tetragonal CoPtNi2Si2 (P4mm, No. 99) by PBEsol -> electronic density of states near the Fermi level (within about 0.4 eV) 0.662 states/eV per atom
Ca4PtBiO (I4mm), Cl substituting for O, 1 in 5 by PBEsol -> electronic density of states near the Fermi level (within about 0.4 eV) 0.337 states/eV per atom
Ba3FeBi2O9 (P-3m1), neutral O vacancy (next to 1 Fe), 30-atom cell by r2SCAN -> electronic density of states near the Fermi level (within about 0.4 eV) 0.064 states/eV per atom, electron spin polarization in an energy window around EF 21.05 %, M_tot per cell 8 Bohr magnetons, highest spin moment of any atom 3.737 Bohr magnetons
tetragonal MnIr2Co (P4/mmm, No. 123) by r2SCAN+rVV10 -> electronic density of states near the Fermi level (within about 0.4 eV) 0.979 states/eV per atom, electron spin polarization in an energy window around EF 13.29 %, highest spin moment of any atom 3.312 Bohr magnetons
rhombohedral Sc3Ti5N8 (R-3m, No. 166) by PBEsol -> electronic density of states near the Fermi level (within about 0.4 eV) 0.346 states/eV per atom
orthorhombic Y2PdAuAl4 (Amm2, No. 38) by MS-PBEl -> electronic density of states near the Fermi level (within about 0.4 eV) 0.283 states/eV per atom
tetragonal Ag3Al5 (P4mm, No. 99), neutral Ag-site vacancy (site 3 of 3), 32-atom simulation cell by HSE06 -> electronic density of states near the Fermi level (within about 0.4 eV) 0.260 states/eV per atom
tetragonal Ti2Co3Ni4Al5 (P4mm, No. 99) by PBEsol -> electronic density of states near the Fermi level (within about 0.4 eV) 0.701 states/eV per atom, Hill-averaged shear modulus GH 77.77 GPa, Young's modulus (Voigt–Reuss–Hill average) 204.1 GPa, elastic stiffness c11 235.5 GPa, elastic stiffness c12 146.9 GPa, elastic stiffness c13 153.8 GPa
tetragonal Zr8Si (I4/mmm, No. 139) by MS-B86bl -> electronic density of states near the Fermi level (within about 0.4 eV) 1.127 states/eV per atom
Ti6NbBi (Amm2), neutral Ti vacancy (site 3 of 4), 32-atom cell by LDA -> electronic density of states near the Fermi level (within about 0.4 eV) 1.352 states/eV per atom
Sn3Ge7Si2 (Cm) by MS2 (remark: doubtful: the average over energy may be far from the value at the Fermi level itself, and can even change the other way) -> electronic density of states near the Fermi level (within about 0.4 eV) 0.035 states/eV per atom
Cu3Au-type TaIr3, Au-for-Ir substitution, 1 in every 24 substituted by PBEsol -> electronic density of states near the Fermi level (within about 0.4 eV) 0.386 states/eV per atom